| Formula | Case | Method | Remark | Result |
|---|---|---|---|---|
| Cu_5 cluster on monolayer WS₂ | most stable structure located, not reacted with the substrate | r2SCAN+rVV10 | this method missed its lab check | binding energy per atom against isolated adatoms (positive if bound) 1.00 eV; energy to detach one atom as an isolated adatom 1.52 eV; energy per atom relative to the bulk metal 1.69 eV; binding energy per atom against free atoms (positive if bound) 2.44 eV; energy to split into adsorbed clusters of 3 and 2 atoms 2.11 eV |
| gaseous ScCl3(NHMe2) | name: trichloro(dimethylamine)scandium | ωB97M-V//ωB97X-D3(BJ) | - | change in the cation's energy on relaxing from the neutral's geometry (the cation is in loosely held pieces) -1.26 eV |
| an isolated pair of neutral Y and Cd atoms | lowest electronic state found | scalar-relativistic r2SCAN | - | energy of the next electron configuration found above the lowest (1.3 Å apart) 0.43 eV; energy of the next electron configuration found above the lowest (1.4 Å apart) 0.24 eV; energy of the next electron configuration found above the lowest (1.5 Å apart) 0.08 eV; energy of the next electron configuration found above the lowest (1.6 Å apart) 0.13 eV; energy of the next electron configuration found above the lowest (1.8 Å apart) 0.49 eV; energy of the next electron configuration found above the lowest (2 Å apart) 0.63 eV |
| one Mo interstitial in organosilicate glass (SiCOH) with one CH3 per Si | charge state q = +1, arithmetic mean over cells | r²SCAN | the glass is a bond-switching model; a saddle is unconfirmed | Bader charge of Mo (at the transition state of migration) 0.97 e; net spin moment (at the transition state of migration) 3.7 μB; distance from Mo to its nearest atom (at the transition state of migration) 1.92 Å; strain energy of the glass (at the transition state of migration) 1.24 eV |